Calculated properties

theta-Al2O3 (C2/m), N on O's site, on the O site with 3 Al neighbours at a mean 1.83 Å, net spin 0 μB at charge +3 and 1 μB at charge +2
functional: r2SCAN meta-GGA
remark: it has rearranged away from the named sites; the same atoms are lower as another defect; one charge would lose its carrier to a band; such energies were too low in their lab check
vertical emission energy if radiative (electron capture at charge +3): 1.13 eV
vertical photoionization energy (hole release from charge +3): 4.44 eV

monoclinic Ga₂O₃, (V_O + C_O) complex, on the O site with 4 Ga neighbours at a mean 2.01 Å and the O site with 3 Ga neighbours at a mean 1.87 Å, net spin 0 μB at charge +2 and 1 μB at charge +1, in a metastable form at charge +1
functional: r2SCAN meta-GGA
remark: one charge is never the lowest (negative U); the host also self-traps holes; such energies were too low in their lab check
vertical emission energy if radiative (hole capture at charge +1): 0.40 eV

Ga1 N1, (Zn_Ga + Cd_Ga) complex, net spin 2 μB at charge 0 and 1 μB at charge -1
functional: r2SCAN meta-GGA
remark: depends on the cell's size; such energies were too low in their lab check
vertical emission energy if radiative (electron capture at charge 0): 1.98 eV
vertical photoionization energy (electron release from charge -1): 2.32 eV
vertical photoionization energy (hole release from charge 0): 0.38 eV

cuprite Cu₂O, Hᵢ defect, net spin 0 μB at charge +1 and 1 μB at charge 0, in a metastable form at charge +1
functional: HSE06 hybrid DFT
remark: such energies were too low in their lab check
vertical emission energy if radiative (electron capture at charge +1): 1.55 eV
vertical photoionization energy (electron release from charge 0): 1.80 eV
vertical emission energy if radiative (hole capture at charge 0): 0.23 eV
vertical photoionization energy (hole release from charge +1): 0.48 eV